Simulation summary

ordered Si0.5Ge0.25Sn0.25 [#25], B-for-Si substitution (next to 2 Ge and 2 Si), 25% B doping, +1.5% biaxial strain in the (001) plane ({001} in the parent tetragonal cell); PBEsol; unit-cell edge length a 4.117 Å; lattice parameter b 4.142 Å; c-axis lattice parameter 5.383 Å; average nearest-neighbor distance at the 4-coordinate dopant site 2.144 Å; change in average atomic volume -5.704 %
AgMnO2 [#12]; PBEsol+DMFT (remark: not the ground state); maximum long-time d-shell magnetic moment in the paramagnetic phase 3.902 μ_B; largest instantaneous d-shell magnetic moment 3.979 μ_B
TaWMo2Se8 [Imm2], In substituting for Mo, 1 in 4; r²SCAN+D3(BJ); ΔE_sub 4.20 eV
Cs5AuAs2 [#166], Zn-for-Au substitution, substitution level 1/4; r2SCAN; calculated widest band gap in the vicinity of the Fermi level 1.008 eV; calculated highest occupied to lowest unoccupied eigenvalue gap 0.000 eV
Co5Pt6Ni [#71]; EAM (force field) (remark: without LO-TO splitting); highest-frequency Γ mode without LO–TO splitting 245 1/cm
Ni3Sn-type La3Al [P63/mmc]; TM (remark: doubtful: it includes the strain energy of another functional's geometry); ΔEf -0.22 eV atom⁻¹
AuCu5Sn6 [P-3m1]; optB88-vdW; average DOS within approximately ±0.4 eV of the Fermi level 0.365 states/eV per atom
IrCo2Pt [#129], (100) slab, d_slab = 3.7 Å; PBEsol; net magnetization 1.13 μB per atom
Ba2LaRuO6 [#2], Se-for-O substitution (site 3 of 3), substitution level 1/24; LDA (remark: not the ground state; doubtful); total spin moment ms of the cell 6 μ_B; maximum spin magnetic moment on a single atom 1.837 μ_B
delafossite LaCuO2 [#166], As-for-Cu substitution, substitution level 1/8; v2-sregTM (remark: doubtful: differences from other cells or methods may come from unequal k-meshes, smearings or other settings); maximum spin magnetic moment on a single atom 0.604 μ_B
Y2Ge2Bi [#127], Sn-for-Bi substitution, substitution level 1/6; HSE12s; average DOS within approximately ±0.4 eV of the Fermi level 0.424 states/eV per atom
Cs2NaVF6 [R-3m], neutral Cs vacancy (site 1 of 2), 40-atom cell; PBEsol; average outward relaxation of the first-neighbor shell around the defect 0.037 Å; largest displacement magnitude among host-lattice atoms 0.295 Å
MgZn2WN4 [#121], (100) slab, d_slab = 7.0 Å; r2SCAN; CBM depth below vacuum 5.53 eV
InGa4NAs4 [#160], (11-20) slab, d_slab = 5.9 Å; r2SCAN; average distance from each atom to its closest neighbor 2.290 Å; height difference between the highest and lowest nuclei in the film 4.539 Å; minimum distance between any two atoms 1.846 Å
MoCoNi2Si5 [#119], Re-for-Mo substitution, substitution level 1/5; AM05 (remark: doubtful: it includes the strain energy of another functional's geometry); ΔE_sub 0.64 eV
HgZn3S4 [P3m1], (11-20) surface, 7.7 Å film; r²SCAN+rVV10; ionization potential 6.29 eV
IrAl3 [#194], Ga-for-Al substitution (11-fold site), 4.17% Ga doping; HSE06; average DOS within approximately ±0.4 eV of the Fermi level 0.174 states/eV per atom
W3RuIr2 [#123], (110) slab, d_slab = 7.8 Å; HSE06; vacuum work function 4.82 eV
ordered Zr0.5Ti0.5Pd3 [#194]; EAM (force field); mean atomic volume 16.4 A^3/atom
Hf5ScRu4Ni2 [#139]; HSE06; ΔEf -0.77 eV atom⁻¹
Ti3AgTe6 [#148], (11-20) slab, d_slab = 6.6 Å; PBEsol; γ_surf 0.50 J/m^2
BeAg2SiSe4 [I-4], Co substituting for Ag (site 1 of 2), 1 in 10; r2SCAN; ΔE_sub 1.13 eV
Pd9CuZn2 [P4/mmm], Ga substituting for Zn, 1 in 8; optB88-vdW; average DOS within approximately ±0.4 eV of the Fermi level 0.838 states/eV per atom
Sc3Rh2In3 [#189], (10-10) slab, d_slab = 6.4 Å; PBEsol; vacuum work function 3.57 eV